{"formula": "LaBiO2I2", "sg": "P4mm", "xc": "optB86b-vdW", "density [g/cm³]": 6.90, "energy above competing phases [meV/atom]": 20}